Na6BeS4 (space group P63mc) was studied in r²SCAN, where its m*_DOS (electrons) equals 0.40 m_e, its effective density of states at the conduction band edge at 300 K equals 6.4e+18 cm^-3, its splitting between the lowest and second-lowest conduction bands equals 1.25 eV, its m_h equals 1.5 m_e, its valence band DOS mass equals 2.1 m_e and its valence band effective density of states N_v at 300 K equals 7.4e+19 cm^-3.